WMoS4 (P-6m2); r2SCAN+D3(BJ); E_form: -1.03 eV per atom
AgHg2AlTe4 (I-42m); DFT (r2SCAN); E_form: -0.32 eV per atom
Mg2Zn2Se3Te (Cm); LAK (remark: doubtful: it includes the strain energy of another functional's geometry); E_form: -1.01 eV per atom
La2FeCoO6 (R-3); hybrid DFT (HSE06); E_form: -2.62 eV per atom
Fe2Co3Ge (P-3m1); rev-vdW-DF2 (remark: doubtful: it includes the strain energy of another functional's geometry); E_form: -0.10 eV per atom
GaAl3B2P6 (P3m1); DFT-LDA (remark: doubtful: it includes the strain energy of another functional's geometry); E_form: -0.28 eV per atom
BaCu2TiO3Se (P1); rev-vdW-DF2 (remark: doubtful: it includes the strain energy of another functional's geometry); E_form: -1.87 eV per atom
AgGa3P2Se2 (P-4m2); DFT (PBEsol); E_form: -0.39 eV per atom
Ti3Co2Ni3 (P-62m); DFT (r2SCAN); E_form: -0.26 eV per atom
TiV4W (F-43m); SevenNet-l3i5 (machine-learned potential); E_form: 0.01 eV per atom
Zr4In2BN (P-3m1); DFT-LDA (remark: doubtful: it includes the strain energy of another functional's geometry); E_form: -0.89 eV per atom
TiV2C2 (R-3m); SevenNet-l3i5 (machine-learned potential); E_form: -0.62 eV per atom
ScGaN2 (Pmc21); PET-MAD-S 1.6 (machine-learned potential); E_form: -1.27 eV per atom
GePb5C2 (R3m); optPBE-vdW; E_form: 0.77 eV per atom
MoVS4 (P-6m2); hybrid DFT (HSE06) (remark: doubtful: it includes the strain energy of another functional's geometry); E_form: -0.99 eV per atom
Ba2PtH4 (I4/mmm); DFT (PBEsol); E_form: -0.61 eV per atom